Calculated properties

Formula, Space group, Case, Method, Result
Ag2GaBO4(210) surface, "I-4, No. 82", -, DFT-r2SCAN, E_ads(CO) on a metal or metalloid ion -0.87 eV
HoVO3(121) surface, "Pnma, No. 62", -, r2SCAN+U, E_ads(CO) on a metal or metalloid ion -0.86 eV
NaAgGa2O4(100) surface, "I-4, No. 82", -, DFT-r2SCAN, E_ads(CO) on a metal or metalloid ion -0.87 eV
PtVO4(100) surface, "I41md, No. 109", on: cation, r2SCAN+U, E_ads(CO) on a metal or metalloid ion -1.30 eV; E_ads(H2O) on a metal or metalloid ion -0.88 eV; adsorption energy difference (CO minus H2O) at a metal or metalloid cation site -0.41 eV
Bi2CoTcO6(100) surface, "C2/c, No. 15", -, r2SCAN+U, E_ads(CO) on a metal or metalloid ion -1.06 eV
Sr5Mn5O13(100) surface, "P4/m, No. 83", on: cation, r2SCAN+U, E_ads(CO) on a metal or metalloid ion -0.37 eV
Li3Cr2VO6(11-2) surface, "C2/m, No. 12", on: cation, DFT-r2SCAN, E_ads(CO) on a metal or metalloid ion -0.87 eV; E_ads(H2O) on a metal or metalloid ion -0.82 eV; adsorption energy difference (CO minus H2O) at a metal or metalloid cation site -0.05 eV
Ba3In2O6, I4/mmm, (001) surface, DFT-r2SCAN, E_ads(CO) on a metal or metalloid ion -0.25 eV